Calculated properties

formula; system; method; Ca-O distance (center to ligand) [Å]; smallest O-Ca-O angle [degrees]; largest O-Ca-O angle [degrees]
gaseous Ca(O2CH)2; name: bis(formato)calcium; ωB97X-D3(BJ); 2.297; 58; 140